DFT results

Q: What does r²SCAN+rVV10 give for In₂(O₂)F₄ in C2/m, no. 12?
A: The heat of formation is -2.12 eV atom⁻¹.

Task: estimate the r²SCAN+U result for Pb₄Fe₃O₈Cl in P4/mbm, no. 127.
Answer: heat of formation -1.51 eV atom⁻¹

Task: estimate the r²SCAN+rVV10 result for Cs₃AuI₂ in P3̄m1, no. 164.
Answer: heat of formation -1.29 eV atom⁻¹

Q: What does r²SCAN+rVV10 give for Nd7B8C8TeSeS3 in Aea2?
A: The heat of formation is -0.99 eV atom⁻¹.

Task: estimate the r²SCAN+rVV10 result for MgZrBi in P4/nmm, no. 129.
Answer: heat of formation -0.23 eV atom⁻¹

Q: What does r²SCAN+rVV10 give for CsLiAl₂Te₂S₂ in C2/m, no. 12?
A: The heat of formation is -1.17 eV atom⁻¹.

Q: What does r2SCAN give for Pd2GaSb in P21/c?
A: The heat of formation is -0.51 eV atom⁻¹.

Task: estimate the r2SCAN result for Ni₃Cu in I4/mmm, no. 139.
Answer: heat of formation 0.04 eV atom⁻¹

Q: What does r²SCAN+rVV10 give for NaScSnN₂ in P6₃mc, no. 186?
A: The heat of formation is -0.86 eV atom⁻¹.

Q: What does r2SCAN give for CdZn in P-6m2?
A: The heat of formation is 0.12 eV atom⁻¹.

Q: What does r2SCAN give for HfZr₂Al₁₂C₁₂ in P3̄m1, no. 164?
A: The heat of formation is -0.40 eV atom⁻¹.

Task: estimate the r2SCAN result for RbBa₂PBr₂ in P6₃/mmc, no. 194.
Answer: heat of formation -1.89 eV atom⁻¹